Calculated properties

- a-InGaZnO (In:Ga:Zn = 2:3:1), O atom (bonded to 3 Ga; 2.55 Å from the defect) at interstitial H (charge -1; as H on metal; nearest metals Ga at 1.5 Å, Ga at 2.4 Å, Ga at 2.8 Å, Ga at 3.1 Å and Ga at 3.3 Å): r2SCAN (remark: not checked against measurements; a learned potential made the glass; usually not the lowest form at this charge; includes a lasting rearrangement of the glass; without the cell's charged background, about 0.2 eV higher per unit of positive charge; with the core hole its sign may differ) initial-state contribution to the O 1s binding energy shift from the average over O atoms in the defect-free film -0.23 eV, initial-state O 1s core-level shift (CLS) from the same atom's binding energy in the pristine structure -0.10 eV
- amorphous In-Ga oxide (In:Ga = 1:2), O atom (bonded to 3 Ga; 2.62 Å from the defect) at an O vacancy holding one H (charge -1; as H on metal; the missing O was bonded to 1 In and 2 Ga; nearest metals Ga at 1.6 Å, In at 1.7 Å, Ga at 2.1 Å, Ga at 3.2 Å and Ga at 3.8 Å): r2SCAN (remark: not checked against measurements; a learned potential made the glass; metals trap two of the electrons, and in HSE06 such forms are almost never as stable as charge +1; without the cell's charged background, about 0.2 eV higher per unit of positive charge; with the core hole its sign may differ) initial-state contribution to the O 1s binding energy shift from the average over O atoms in the defect-free film 0.25 eV, initial-state O 1s core-level shift (CLS) from the same atom's binding energy in the pristine structure -0.15 eV